At the r²SCAN level, V5Mn4Cu (space group P4/mmm) (remark: the magnetic order is undecided) shows a net spin moment of 0.00 μB per atom.
At the r²SCAN level, Ac2PtGe (space group Fm-3m) shows a net spin moment of 0.00 μB per atom.
At the GGA-PBE level, BaPr2PdO5 (space group P4/mbm) shows a calculated density of 7.14 g/cm³ and an energy relative to competing phases of -11 meV atom⁻¹.
According to r2SCAN+rVV10, Tl2MgNiCl6 (space group P-3m1) has a max. atomic moment of 1.55 μB, a μ0M of 0.00 T and a min(E_non-FM) − EFM of -108 meV per magnetic atom.
At the PBEsol+DMFT at 600 K level, murdochite-type Ni6MnO8 (space group Fm-3m) shows a proportion of states on the magnetic ions at that gap's poorer edge of 9 %.
At the r2SCAN+rVV10 level, CsMnFeTe3 (space group Imm2) shows an enthalpy of formation of -0.59 eV per atom.
According to r2SCAN+rVV10, Tl4Cu3O4Br2 (space group P4/mmm) has a V/N of 20.8 Å³/atom.
According to r2SCAN+U, Na2CrO3 (space group C2/c) has a V/N of 12.7 Å³/atom.
According to GGA-PBE, Y2Mn3IrSi4 (space group C2/m) has a calculated density of 6.75 g/cm³, an energy relative to competing phases of 8 meV atom⁻¹, an E_coh per atom of 5.30 eV per atom and a density of states at the Fermi energy of 0.53 per eV per atom.
At the r2SCAN+U level, Ba2NiCoO6 (space group C2/m) shows a V/N of 13.3 Å³/atom.
At the r2SCAN+U level, vanadium dioxide (space group Pmn21) shows a calculated density of 4.65 g/cm³ and an energy relative to competing phases of -11 meV atom⁻¹. In the lab, VO2 (monoclinic, P21/c) shows a density of 4.65 g/cm³ (X-ray density).
At the r²SCAN level, Sr2Pd (space group P-62m) shows a V/N of 32.5 Å³/atom.